Relaxed structures from a DFT study of the reaction O-H* + (O)2WF4* → (O)3WF3* + HF (later ligand exchange; following O-H* + WF6 → O-WF5* + HF and then O-H* + O-WF5* → (O)2WF4* + HF; the grafted W is bonded to two O and one OH of the surface) on hydroxylated α-Al2O3(0001), with 15.3 bridging OH per nm²

They can include metastable forms, forms that only their symmetry keeps from distorting, and reference structures, such as a clean host or a free molecule. Many lattices were held, and may come from another functional. Learned potentials proposed many of the starting structures, and made any amorphous part.

A slab (49 Al, 4 F, 19 H, 84 O and 1 W atoms), relaxed in r2SCAN+rVV10 with the first 35 atoms held:
157
Lattice="12.5758 0 0 -6.2879 10.891 0 0 0 22.5" pbc="T T F"
Al 0.001 0 6
Al 8.085 1.556 6
Al 3.594 3.112 6
Al -0.897 4.668 6
Al 7.187 6.224 6
Al 2.696 7.78 6
Al -1.796 9.335 6
O 11.002 0.59 6.137
O 1.299 1.069 6.137
O 3.871 1.453 6.137
O 6.511 2.146 6.137
O 9.383 2.625 6.137
O -0.621 3.009 6.137
O 2.019 3.702 6.137
O 4.892 4.181 6.137
O 7.464 4.565 6.137
O -2.472 5.258 6.137
O 0.401 5.737 6.137
O 2.972 6.121 6.137
O 5.612 6.814 6.137
O -4.091 7.293 6.137
O -1.519 7.677 6.137
O 1.121 8.369 6.137
O 3.994 8.848 6.137
O 6.565 9.233 6.137
O -3.37 9.925 6.137
O -0.498 10.404 6.137
O 2.074 10.788 6.137
Al 5.39 1.038 7.002
Al 0.899 2.594 7.002
Al 8.984 4.149 7.002
Al 4.492 5.705 7.002
Al 0.001 7.261 7.002
Al -4.49 8.817 7.002
Al 3.594 10.373 7.002
Al 2.696 0.519 7.279
Al 10.777 2.074 7.282
Al 6.29 3.627 7.281
Al 1.795 5.185 7.272
Al -2.694 6.743 7.277
Al 5.392 8.3 7.277
Al 0.898 9.857 7.281
O 4.278 0.07 8.282
O 6.789 0.56 8.282
O 9.598 0.931 8.283
O -0.22 1.621 8.282
O 2.294 2.11 8.271
O 5.108 2.49 8.281
O 7.868 3.178 8.287
O 10.378 3.666 8.278
O 0.608 4.042 8.271
O 3.38 4.73 8.274
O 5.89 5.229 8.281
O 8.7 5.598 8.276
O -1.119 6.292 8.271
O 1.399 6.783 8.269
O 4.213 7.157 8.269
O 6.97 7.845 8.279
O -3.093 8.342 8.275
O -0.283 8.714 8.276
O 2.483 9.403 8.285
O 4.989 9.891 8.285
O -4.774 10.267 8.273
Al -0.908 4.666 9.146
Al 7.196 6.224 9.146
Al 2.7 7.781 9.136
Al 0.004 0.001 9.153
Al 8.086 1.553 9.166
Al 3.592 3.098 9.152
Al -1.795 9.341 9.159
Al 5.386 1.039 9.623
Al 0.883 2.579 9.603
Al 8.975 4.146 9.62
Al 4.502 5.697 9.582
Al -0.017 7.275 9.594
Al -4.475 8.823 9.601
Al 3.591 10.373 9.623
O 2.192 3.586 10.425
O 0.201 5.632 10.42
O 2.982 6.348 10.416
O -1.528 7.905 10.448
O 6.577 9.467 10.444
O 8.364 0.119 10.474
O 11.186 0.475 10.478
O 1.109 0.958 10.462
O 3.862 1.686 10.468
O 6.689 2.037 10.48
O 9.197 2.523 10.481
O -0.613 3.236 10.48
O 4.682 4.085 10.473
O 7.445 4.796 10.465
O -2.288 5.142 10.46
O 5.777 6.713 10.471
O 8.299 7.186 10.453
O 1.305 8.249 10.453
O 3.81 8.716 10.489
O -3.181 9.817 10.465
O -0.678 10.295 10.472
Al 1.796 5.195 11.224
Al 5.435 8.334 11.331
Al 2.696 0.518 11.402
Al 10.786 2.082 11.426
Al 6.264 3.633 11.41
Al -2.684 6.743 11.384
Al 0.911 9.851 11.406
Al 12.549 0.018 11.731
Al 8.062 1.588 11.744
Al 3.539 3.158 11.738
Al -0.905 4.694 11.724
Al 7.189 6.248 11.71
Al 2.608 7.737 11.705
Al -1.808 9.358 11.735
H 4.49 6.233 12.491
O -0.257 8.861 12.547
O 6.949 0.433 12.608
O 9.604 1.12 12.586
O -0.426 1.52 12.642
O 2.4 2.006 12.579
O 5.073 2.7 12.59
O 7.632 3.119 12.627
O -1.993 3.566 12.634
O 0.662 4.335 12.619
O 3.06 4.678 12.584
O 5.981 5.173 12.568
O 8.71 5.763 12.557
O -1.319 6.223 12.588
O 1.584 6.552 12.588
H -0.578 6.852 12.64
O 4.214 7.187 12.629
O 6.756 7.769 12.588
O -2.944 8.222 12.597
H 7.501 8.394 12.646
O 2.292 9.254 12.625
O 5.118 9.73 12.576
O -4.777 10.423 12.565
O -2.229 10.877 12.624
H 4.802 0.611 12.677
H 0.35 2.103 12.717
H 8.373 3.748 12.671
H 3.055 9.857 12.661
H 5.452 9.435 13.429
H 7.263 0.173 13.478
H 9.776 1.364 13.497
H 2.676 1.84 13.486
H 5.189 2.937 13.513
H -1.599 3.355 13.488
H 6.191 4.96 13.481
H 8.89 5.975 13.474
H -2.592 7.951 13.45
H -0.023 8.904 13.476
H -4.598 10.652 13.478
H 3.964 7.144 13.598
W 1.713 5.126 13.968
F 3.201 6.254 14.665
F 2.786 3.852 14.872
F 0.812 6.483 14.914
F 0.448 4.154 15.001

A slab (49 Al, 4 F, 19 H, 84 O and 1 W atoms), relaxed in r2SCAN+rVV10 with the first 35 atoms held:
157
Lattice="12.5758 0 0 -6.2879 10.891 0 0 0 22.5" pbc="T T F"
Al 0.001 0 6
Al 8.085 1.556 6
Al 3.594 3.112 6
Al -0.897 4.668 6
Al 7.187 6.224 6
Al 2.696 7.78 6
Al -1.796 9.335 6
O 11.002 0.59 6.137
O 1.299 1.069 6.137
O 3.871 1.453 6.137
O 6.511 2.146 6.137
O 9.383 2.625 6.137
O -0.621 3.009 6.137
O 2.019 3.702 6.137
O 4.892 4.181 6.137
O 7.464 4.565 6.137
O -2.472 5.258 6.137
O 0.401 5.737 6.137
O 2.972 6.121 6.137
O 5.612 6.814 6.137
O -4.091 7.293 6.137
O -1.519 7.677 6.137
O 1.121 8.369 6.137
O 3.994 8.848 6.137
O 6.565 9.233 6.137
O -3.37 9.925 6.137
O -0.498 10.404 6.137
O 2.074 10.788 6.137
Al 5.39 1.038 7.002
Al 0.899 2.594 7.002
Al 8.984 4.149 7.002
Al 4.492 5.705 7.002
Al 0.001 7.261 7.002
Al -4.49 8.817 7.002
Al 3.594 10.373 7.002
Al 2.695 0.517 7.28
Al 10.776 2.072 7.28
Al 6.292 3.629 7.279
Al 1.797 5.188 7.273
Al -2.696 6.744 7.278
Al 5.392 8.3 7.28
Al 0.899 9.858 7.28
O 4.278 0.071 8.281
O 6.788 0.561 8.28
O 9.598 0.932 8.279
O -0.217 1.621 8.282
O 2.294 2.113 8.275
O 5.111 2.489 8.278
O 7.869 3.177 8.283
O 10.379 3.665 8.274
O 0.612 4.045 8.281
O 3.376 4.73 8.282
O 5.89 5.223 8.275
O 8.7 5.596 8.274
O -1.114 6.293 8.274
O 1.403 6.783 8.282
O 4.206 7.152 8.275
O 6.973 7.847 8.271
O -3.09 8.342 8.271
O -0.28 8.715 8.279
O 2.477 9.405 8.281
O 4.988 9.893 8.277
O -4.774 10.268 8.274
Al 3.603 3.097 9.142
Al -0.915 4.664 9.141
Al 7.194 6.227 9.146
Al 8.087 1.555 9.162
Al 2.702 7.794 9.154
Al -1.801 9.341 9.155
Al 6.288 10.882 9.158
Al 5.396 1.036 9.621
Al 0.878 2.567 9.599
Al 8.97 4.146 9.618
Al 4.518 5.699 9.59
Al -0.01 7.291 9.594
Al -4.489 8.821 9.607
Al 3.592 10.378 9.619
O 2.196 3.579 10.444
O 0.2 5.644 10.436
O 5.803 6.711 10.436
O 8.31 7.182 10.44
O 6.563 9.461 10.448
O 8.36 0.122 10.466
O 11.187 0.481 10.47
O 1.11 0.957 10.463
O 3.866 1.68 10.465
O 6.69 2.04 10.477
O 9.201 2.521 10.472
O -0.612 3.242 10.476
O 4.683 4.077 10.477
O 7.451 4.791 10.463
O -2.285 5.143 10.454
O 2.986 6.333 10.451
O -1.522 7.908 10.451
O 1.317 8.234 10.481
O 3.805 8.733 10.463
O -3.181 9.817 10.46
O -0.674 10.293 10.469
Al 1.786 5.185 11.143
Al 2.692 0.51 11.402
Al 10.785 2.075 11.415
Al 6.284 3.641 11.43
Al -2.695 6.748 11.381
Al 5.406 8.3 11.381
Al 0.917 9.846 11.401
Al 12.544 0.004 11.735
Al 8.062 1.584 11.735
Al 3.579 3.119 11.718
Al -0.931 4.695 11.724
Al 7.189 6.25 11.707
Al -1.808 9.359 11.726
Al 2.703 7.782 11.756
O 5.997 5.168 12.546
O 8.717 5.764 12.546
H 4.472 6.359 12.483
O 6.94 0.434 12.604
O 9.604 1.112 12.575
O -0.422 1.528 12.63
O 2.411 2.012 12.57
O 5.095 2.687 12.595
O 7.645 3.103 12.628
O -2.017 3.563 12.62
O 0.624 4.323 12.63
O 3.103 4.628 12.647
O -1.324 6.232 12.581
H -0.624 6.904 12.628
O 4.262 7.307 12.589
O 6.791 7.78 12.567
O -2.949 8.231 12.585
H 7.541 8.396 12.615
O -0.263 8.851 12.561
O 2.278 9.295 12.627
O 5.115 9.755 12.581
O -4.77 10.434 12.559
O -2.223 10.877 12.621
H 4.812 0.608 12.672
H 0.363 2.097 12.679
H 8.376 3.741 12.686
O 1.616 6.596 12.66
H 3.04 9.899 12.687
H 5.387 9.44 13.448
H 7.282 0.183 13.467
H 9.768 1.344 13.49
H 2.667 1.838 13.481
H 5.253 2.928 13.51
H -1.651 3.34 13.482
H 6.058 5.138 13.508
H 8.863 5.97 13.471
H -2.636 7.967 13.455
H -0.078 9.05 13.481
H -4.59 10.606 13.485
W 1.767 5.161 13.85
H 4.934 7.056 14.136
F 2.4 3.722 14.904
F 5.38 6.655 14.878
F 0.262 5.217 14.976
F 2.57 6.364 15.028

A slab (49 Al, 3 F, 18 H, 84 O and 1 W atoms), relaxed in r2SCAN+rVV10 with the first 35 atoms held:
155
Lattice="12.5758 0 0 -6.2879 10.891 0 0 0 22.5" pbc="T T F"
Al 0.001 0 6
Al 8.085 1.556 6
Al 3.594 3.112 6
Al -0.897 4.668 6
Al 7.187 6.224 6
Al 2.696 7.78 6
Al -1.796 9.335 6
O 11.002 0.59 6.137
O 1.299 1.069 6.137
O 3.871 1.453 6.137
O 6.511 2.146 6.137
O 9.383 2.625 6.137
O -0.621 3.009 6.137
O 2.019 3.702 6.137
O 4.892 4.181 6.137
O 7.464 4.565 6.137
O -2.472 5.258 6.137
O 0.401 5.737 6.137
O 2.972 6.121 6.137
O 5.612 6.814 6.137
O -4.091 7.293 6.137
O -1.519 7.677 6.137
O 1.121 8.369 6.137
O 3.994 8.848 6.137
O 6.565 9.233 6.137
O -3.37 9.925 6.137
O -0.498 10.404 6.137
O 2.074 10.788 6.137
Al 5.39 1.038 7.002
Al 0.899 2.594 7.002
Al 8.984 4.149 7.002
Al 4.492 5.705 7.002
Al 0.001 7.261 7.002
Al -4.49 8.817 7.002
Al 3.594 10.373 7.002
Al 2.696 0.517 7.279
Al 10.778 2.071 7.278
Al 6.29 3.63 7.279
Al 1.8 5.189 7.275
Al -2.696 6.745 7.278
Al 5.391 8.298 7.281
Al 0.898 9.856 7.28
O 4.273 0.069 8.278
O 6.788 0.562 8.276
O 9.6 0.933 8.277
O -0.215 1.618 8.28
O 2.295 2.113 8.274
O 5.107 2.489 8.274
O 7.873 3.179 8.28
O 10.383 3.671 8.276
O 0.617 4.041 8.27
O 3.373 4.735 8.283
O 5.889 5.227 8.276
O 8.703 5.599 8.28
O -1.112 6.291 8.272
O 1.397 6.782 8.279
O 4.205 7.153 8.282
O 6.972 7.843 8.28
O -3.093 8.338 8.276
O -0.283 8.71 8.279
O 2.479 9.405 8.278
O 4.99 9.892 8.276
O -4.775 10.264 8.277
Al 3.599 3.106 9.146
Al -0.891 4.67 9.11
Al 8.087 1.555 9.157
Al 7.187 6.222 9.154
Al 2.692 7.788 9.152
Al -1.797 9.338 9.156
Al 6.287 10.878 9.155
Al 5.39 1.041 9.613
Al 0.894 2.567 9.596
Al 8.977 4.148 9.608
Al 4.493 5.709 9.608
Al -0.001 7.277 9.613
Al -4.492 8.817 9.611
Al 3.589 10.374 9.613
O 8.363 0.132 10.46
O 11.189 0.471 10.468
O 1.113 0.949 10.458
O 3.864 1.685 10.46
O 6.697 2.044 10.463
O 9.208 2.524 10.467
O -0.618 3.221 10.455
O 2.183 3.576 10.452
O 4.699 4.076 10.455
O 7.466 4.794 10.461
O -2.28 5.163 10.456
O 0.217 5.622 10.451
O 2.951 6.353 10.467
O 5.798 6.699 10.465
O 8.304 7.19 10.469
O -1.523 7.887 10.459
O 1.31 8.264 10.464
O 3.806 8.737 10.462
O 6.561 9.447 10.462
O -3.183 9.805 10.47
O -0.688 10.3 10.451
Al 1.816 5.161 11.303
Al 2.698 0.518 11.392
Al 10.785 2.047 11.412
Al 6.287 3.635 11.395
Al -2.688 6.757 11.387
Al 5.387 8.285 11.4
Al 0.899 9.88 11.402
Al -0.95 4.63 11.63
Al 12.559 0 11.724
Al 8.071 1.591 11.729
Al 3.57 3.138 11.719
Al 7.178 6.243 11.724
Al 2.667 7.82 11.727
Al -1.806 9.363 11.731
O -0.259 8.957 12.525
O 4.05 -0.001 12.615
O 6.929 0.482 12.588
O 9.608 1.101 12.574
O -0.413 1.522 12.623
O 2.403 2.027 12.576
O 5.1 2.679 12.571
O 7.664 3.113 12.621
O -2.032 3.546 12.582
H 8.412 3.735 12.648
O 3.12 4.678 12.554
O 6.045 5.12 12.599
H 3.837 5.33 12.644
O 8.737 5.777 12.562
O 4.192 7.308 12.555
O 6.762 7.757 12.626
O -2.877 8.189 12.632
O 2.272 9.336 12.617
O 5.134 9.766 12.598
O -4.76 10.421 12.561
H 4.813 0.602 12.661
H 0.366 2.098 12.693
O 0.576 4.418 12.677
O -1.217 6.168 12.66
O 1.499 6.744 12.69
H 7.498 8.393 12.659
H 3.029 9.947 12.662
H 7.221 0.181 13.453
H 9.776 1.353 13.484
H 2.702 1.805 13.462
H 5.266 2.904 13.488
H -1.698 3.407 13.476
H 6.396 4.846 13.451
H 8.879 6.024 13.478
H 4.322 7.476 13.49
H -2.461 7.953 13.468
H -0.091 8.865 13.464
H 5.467 9.5 13.459
H -4.574 10.633 13.477
W 0.281 5.919 13.769
F -0.318 7.458 14.735
F -0.776 4.786 14.898
F 1.579 5.669 15.103

A slab (49 Al, 3 F, 18 H, 84 O and 1 W atoms), relaxed in r2SCAN+rVV10 with the first 35 atoms held:
155
Lattice="12.5758 0 0 -6.2879 10.891 0 0 0 22.5" pbc="T T F"
Al 0.001 0 6
Al 8.085 1.556 6
Al 3.594 3.112 6
Al -0.897 4.668 6
Al 7.187 6.224 6
Al 2.696 7.78 6
Al -1.796 9.335 6
O 11.002 0.59 6.137
O 1.299 1.069 6.137
O 3.871 1.453 6.137
O 6.511 2.146 6.137
O 9.383 2.625 6.137
O -0.621 3.009 6.137
O 2.019 3.702 6.137
O 4.892 4.181 6.137
O 7.464 4.565 6.137
O -2.472 5.258 6.137
O 0.401 5.737 6.137
O 2.972 6.121 6.137
O 5.612 6.814 6.137
O -4.091 7.293 6.137
O -1.519 7.677 6.137
O 1.121 8.369 6.137
O 3.994 8.848 6.137
O 6.565 9.233 6.137
O -3.37 9.925 6.137
O -0.498 10.404 6.137
O 2.074 10.788 6.137
Al 5.39 1.038 7.002
Al 0.899 2.594 7.002
Al 8.984 4.149 7.002
Al 4.492 5.705 7.002
Al 0.001 7.261 7.002
Al -4.49 8.817 7.002
Al 3.594 10.373 7.002
Al 2.694 0.516 7.279
Al 10.777 2.072 7.279
Al 6.292 3.63 7.278
Al 1.797 5.188 7.273
Al -2.695 6.744 7.278
Al 5.392 8.3 7.281
Al 0.9 9.858 7.279
O 4.278 0.071 8.28
O 6.788 0.562 8.279
O 9.598 0.934 8.278
O -0.217 1.621 8.282
O 2.295 2.112 8.273
O 5.111 2.489 8.277
O 7.87 3.178 8.281
O 10.38 3.666 8.275
O 0.613 4.046 8.281
O 3.376 4.73 8.281
O 5.89 5.223 8.277
O 8.702 5.597 8.275
O -1.112 6.292 8.276
O 1.402 6.784 8.282
O 4.207 7.152 8.278
O 6.972 7.846 8.273
O -3.091 8.341 8.271
O -0.281 8.715 8.279
O 2.475 9.406 8.278
O 4.989 9.894 8.276
O -4.775 10.267 8.275
Al 3.603 3.097 9.136
Al -0.913 4.663 9.142
Al 7.193 6.226 9.149
Al 8.088 1.556 9.16
Al 2.701 7.797 9.157
Al -1.801 9.34 9.153
Al 6.287 10.879 9.161
Al 5.396 1.035 9.617
Al 0.877 2.563 9.596
Al 8.975 4.147 9.614
Al 4.516 5.706 9.599
Al -0.008 7.291 9.595
Al -4.494 8.822 9.609
Al 3.592 10.379 9.618
O 2.198 3.573 10.436
O 0.206 5.646 10.447
O 2.975 6.333 10.449
O 8.309 7.185 10.445
O 8.359 0.127 10.463
O 11.187 0.484 10.468
O 1.111 0.954 10.46
O 3.867 1.679 10.461
O 6.691 2.043 10.474
O 9.2 2.524 10.472
O -0.608 3.244 10.476
O 4.686 4.079 10.476
O 7.457 4.791 10.462
O -2.281 5.144 10.455
O 5.808 6.703 10.45
O -1.522 7.908 10.45
O 1.314 8.235 10.483
O 3.8 8.738 10.453
O 6.561 9.457 10.455
O -3.182 9.816 10.46
O -0.675 10.294 10.467
Al 1.794 5.173 11.134
Al 2.692 0.509 11.402
Al 10.786 2.076 11.41
Al 6.286 3.645 11.41
Al -2.694 6.749 11.375
Al 5.394 8.297 11.403
Al 0.916 9.848 11.397
Al 12.546 0.004 11.738
Al 8.061 1.585 11.733
Al 3.584 3.114 11.71
Al -0.928 4.697 11.727
Al 7.185 6.257 11.712
Al -1.808 9.36 11.723
Al 2.711 7.788 11.76
O 8.718 5.762 12.547
O 6.936 0.44 12.605
O 9.603 1.119 12.574
O -0.418 1.536 12.628
O 2.409 2.015 12.554
O 5.101 2.686 12.584
O 7.648 3.112 12.627
O -2.018 3.565 12.621
O 3.102 4.623 12.629
O 6.014 5.16 12.584
O -1.328 6.234 12.584
H -0.627 6.905 12.638
O 4.252 7.374 12.574
O 6.794 7.778 12.592
O -2.946 8.231 12.587
H 7.541 8.398 12.623
O -0.266 8.854 12.562
O 2.27 9.311 12.617
O 5.111 9.776 12.577
O -4.766 10.436 12.56
O -2.222 10.877 12.62
H 4.812 0.608 12.67
H 0.365 2.11 12.664
H 8.394 3.735 12.664
O 0.617 4.335 12.652
H 4.518 6.454 12.722
O 1.631 6.627 12.712
H 3.041 9.904 12.676
H -2.612 7.963 13.447
H 5.33 9.418 13.443
H 7.298 0.172 13.454
H 9.775 1.342 13.489
H 2.617 1.873 13.482
H 5.245 2.907 13.505
H -1.64 3.326 13.473
H 6.299 4.938 13.475
H 8.899 5.98 13.463
H -0.084 9.067 13.48
H -4.587 10.615 13.484
W 1.791 5.172 13.845
F 2.292 3.643 14.865
F 0.327 5.394 15.005
F 2.817 6.209 15.023

A slab (49 Al, 3 F, 18 H, 84 O and 1 W atoms), relaxed in r2SCAN+rVV10 with the first 35 atoms held:
155
Lattice="12.5758 0 0 -6.2879 10.891 0 0 0 22.5" pbc="T T F"
Al 0.001 0 6
Al 8.085 1.556 6
Al 3.594 3.112 6
Al -0.897 4.668 6
Al 7.187 6.224 6
Al 2.696 7.78 6
Al -1.796 9.335 6
O 11.002 0.59 6.137
O 1.299 1.069 6.137
O 3.871 1.453 6.137
O 6.511 2.146 6.137
O 9.383 2.625 6.137
O -0.621 3.009 6.137
O 2.019 3.702 6.137
O 4.892 4.181 6.137
O 7.464 4.565 6.137
O -2.472 5.258 6.137
O 0.401 5.737 6.137
O 2.972 6.121 6.137
O 5.612 6.814 6.137
O -4.091 7.293 6.137
O -1.519 7.677 6.137
O 1.121 8.369 6.137
O 3.994 8.848 6.137
O 6.565 9.233 6.137
O -3.37 9.925 6.137
O -0.498 10.404 6.137
O 2.074 10.788 6.137
Al 5.39 1.038 7.002
Al 0.899 2.594 7.002
Al 8.984 4.149 7.002
Al 4.492 5.705 7.002
Al 0.001 7.261 7.002
Al -4.49 8.817 7.002
Al 3.594 10.373 7.002
Al 2.695 0.516 7.279
Al 10.776 2.073 7.279
Al 6.292 3.63 7.279
Al 1.797 5.188 7.271
Al -2.696 6.744 7.28
Al 5.393 8.299 7.279
Al 0.898 9.858 7.279
O 4.277 0.07 8.281
O 6.787 0.56 8.278
O 9.597 0.932 8.278
O -0.218 1.622 8.283
O 2.294 2.114 8.274
O 5.109 2.488 8.274
O 7.869 3.177 8.279
O 10.381 3.665 8.276
O 0.61 4.046 8.283
O 3.373 4.732 8.279
O 5.89 5.226 8.277
O 8.703 5.597 8.277
O -1.11 6.29 8.282
O 1.401 6.782 8.283
O 4.209 7.155 8.27
O 6.974 7.846 8.274
O -3.091 8.34 8.273
O -0.282 8.713 8.279
O 2.476 9.406 8.277
O 4.988 9.894 8.277
O -4.775 10.267 8.274
Al 3.604 3.1 9.135
Al -0.915 4.66 9.148
Al 2.704 7.797 9.143
Al 8.084 1.557 9.159
Al 7.197 6.226 9.161
Al -1.801 9.339 9.156
Al 6.288 10.879 9.156
Al 5.394 1.035 9.618
Al 0.875 2.566 9.597
Al 8.971 4.147 9.619
Al 4.526 5.706 9.591
Al -0.012 7.287 9.599
Al -4.493 8.816 9.61
Al 3.591 10.382 9.617
O 2.186 3.576 10.441
O 2.992 6.353 10.433
O 5.802 6.717 10.442
O 8.357 0.122 10.463
O 11.186 0.483 10.468
O 1.109 0.955 10.459
O 3.863 1.677 10.463
O 6.686 2.04 10.47
O 9.202 2.518 10.465
O -0.606 3.244 10.488
O 4.673 4.076 10.464
O 7.455 4.788 10.459
O -2.28 5.142 10.458
O 0.215 5.637 10.463
O 8.3 7.184 10.455
O -1.524 7.904 10.456
O 1.313 8.241 10.476
O 3.805 8.74 10.459
O 6.562 9.459 10.454
O -3.184 9.814 10.461
O -0.68 10.292 10.466
Al 1.826 5.196 11.119
Al 2.69 0.504 11.4
Al 10.78 2.075 11.413
Al 6.277 3.643 11.428
Al -2.707 6.745 11.387
Al 5.403 8.299 11.39
Al 0.907 9.852 11.4
Al 12.547 0.012 11.727
Al 8.057 1.586 11.728
Al 3.578 3.102 11.708
Al -0.931 4.696 11.737
Al 7.163 6.229 11.738
Al 2.694 7.799 11.734
Al -1.813 9.357 11.728
O 8.71 5.757 12.544
O 4.239 7.306 12.534
O 6.929 0.438 12.593
O 9.599 1.108 12.572
O -0.423 1.532 12.631
O 2.399 2.009 12.561
O 5.084 2.691 12.604
O 7.643 3.098 12.612
O -2.027 3.559 12.62
O 3.087 4.617 12.602
O 6.029 5.116 12.593
H 5.143 5.507 12.637
O -1.334 6.233 12.591
H -0.633 6.904 12.64
O 6.769 7.769 12.604
O -2.956 8.231 12.591
H 7.528 8.376 12.636
O -0.269 8.851 12.563
O 2.267 9.303 12.627
O 5.126 9.774 12.593
O -4.773 10.431 12.561
O -2.227 10.877 12.621
H 4.8 0.615 12.685
H 0.36 2.105 12.68
H 8.362 3.746 12.691
O 1.619 6.613 12.654
H 3.022 9.916 12.679
O 0.572 4.332 12.754
H 5.461 9.487 13.447
H 7.257 0.201 13.464
H 9.756 1.353 13.486
H 2.656 1.849 13.475
H 5.268 3.076 13.467
H -1.655 3.32 13.475
H 8.849 5.916 13.479
H 4.319 7.424 13.485
H -2.635 7.956 13.454
H -0.09 9.064 13.481
H -4.587 10.634 13.479
W 1.794 5.188 13.838
F 2.306 3.705 14.901
F 2.96 6.271 14.876
F 0.441 5.584 15.081

A slab (49 Al, 3 F, 18 H, 84 O and 1 W atoms), relaxed in r2SCAN+rVV10 with the first 35 atoms held:
155
Lattice="12.5758 0 0 -6.2879 10.891 0 0 0 22.5" pbc="T T F"
Al 0.001 0 6
Al 8.085 1.556 6
Al 3.594 3.112 6
Al -0.897 4.668 6
Al 7.187 6.224 6
Al 2.696 7.78 6
Al -1.796 9.335 6
O 11.002 0.59 6.137
O 1.299 1.069 6.137
O 3.871 1.453 6.137
O 6.511 2.146 6.137
O 9.383 2.625 6.137
O -0.621 3.009 6.137
O 2.019 3.702 6.137
O 4.892 4.181 6.137
O 7.464 4.565 6.137
O -2.472 5.258 6.137
O 0.401 5.737 6.137
O 2.972 6.121 6.137
O 5.612 6.814 6.137
O -4.091 7.293 6.137
O -1.519 7.677 6.137
O 1.121 8.369 6.137
O 3.994 8.848 6.137
O 6.565 9.233 6.137
O -3.37 9.925 6.137
O -0.498 10.404 6.137
O 2.074 10.788 6.137
Al 5.39 1.038 7.002
Al 0.899 2.594 7.002
Al 8.984 4.149 7.002
Al 4.492 5.705 7.002
Al 0.001 7.261 7.002
Al -4.49 8.817 7.002
Al 3.594 10.373 7.002
Al 2.694 0.516 7.279
Al 10.777 2.072 7.279
Al 6.292 3.63 7.278
Al 1.797 5.188 7.273
Al -2.695 6.744 7.278
Al 5.391 8.3 7.281
Al 0.9 9.858 7.279
O 4.278 0.071 8.28
O 6.788 0.562 8.279
O 9.598 0.934 8.278
O -0.217 1.62 8.282
O 2.295 2.111 8.272
O 5.111 2.489 8.277
O 7.87 3.178 8.281
O 10.38 3.666 8.275
O 0.613 4.046 8.281
O 3.376 4.73 8.282
O 5.89 5.223 8.277
O 8.701 5.597 8.275
O -1.113 6.292 8.276
O 1.402 6.785 8.282
O 4.207 7.151 8.279
O 6.972 7.845 8.273
O -3.091 8.341 8.271
O -0.281 8.715 8.279
O 2.475 9.406 8.278
O 4.989 9.894 8.276
O -4.775 10.266 8.275
Al 3.603 3.097 9.135
Al -0.913 4.664 9.142
Al 7.193 6.226 9.149
Al 8.088 1.556 9.16
Al 2.701 7.797 9.158
Al -1.802 9.341 9.153
Al 6.287 10.878 9.161
Al 5.397 1.035 9.618
Al 0.877 2.562 9.595
Al 8.975 4.147 9.614
Al 4.515 5.706 9.6
Al -0.008 7.292 9.595
Al -4.494 8.822 9.609
Al 3.592 10.378 9.619
O 2.199 3.572 10.433
O 0.205 5.647 10.446
O 8.309 7.185 10.445
O 8.359 0.128 10.463
O 11.188 0.484 10.467
O 1.111 0.953 10.46
O 3.868 1.679 10.46
O 6.692 2.043 10.474
O 9.201 2.525 10.472
O -0.608 3.245 10.475
O 4.687 4.078 10.476
O 7.457 4.791 10.462
O -2.281 5.144 10.454
O 2.973 6.332 10.451
O 5.807 6.704 10.45
O -1.521 7.908 10.45
O 1.314 8.235 10.484
O 3.8 8.738 10.454
O 6.561 9.457 10.455
O -3.181 9.816 10.46
O -0.675 10.295 10.467
Al 1.791 5.168 11.132
Al 2.693 0.509 11.402
Al 10.787 2.076 11.41
Al 6.287 3.645 11.41
Al -2.694 6.749 11.375
Al 5.394 8.298 11.403
Al 0.917 9.849 11.397
Al 12.547 0.005 11.738
Al 8.062 1.586 11.733
Al 3.585 3.113 11.709
Al -0.927 4.698 11.727
Al 7.186 6.258 11.712
Al -1.807 9.36 11.723
Al 2.711 7.788 11.762
O 8.718 5.762 12.547
O 6.937 0.441 12.605
O 9.604 1.12 12.574
O -0.417 1.537 12.626
O 2.41 2.016 12.553
O 5.102 2.686 12.584
O 7.648 3.112 12.627
O -2.016 3.566 12.621
O 0.623 4.336 12.64
O 3.102 4.624 12.63
O 6.014 5.16 12.585
O -1.327 6.234 12.584
H -0.627 6.906 12.639
O 4.253 7.375 12.575
O 6.794 7.779 12.592
O -2.946 8.231 12.586
H 7.542 8.399 12.623
O -0.265 8.854 12.562
O 2.272 9.312 12.617
O 5.112 9.776 12.577
O -4.766 10.437 12.561
O -2.221 10.877 12.62
H 4.813 0.608 12.67
H 0.367 2.111 12.661
H 8.394 3.737 12.664
H 4.519 6.455 12.722
O 1.634 6.632 12.725
H 3.042 9.906 12.675
H -2.614 7.964 13.447
H 5.331 9.418 13.442
H 7.298 0.173 13.455
H 9.776 1.344 13.489
H 2.606 1.885 13.485
H 5.247 2.903 13.505
H -1.638 3.327 13.473
H 6.297 4.939 13.476
H 8.9 5.978 13.462
H -0.083 9.067 13.479
H -4.587 10.619 13.484
W 1.792 5.17 13.845
F 2.282 3.629 14.857
F 0.323 5.382 15
F 2.821 6.191 15.034
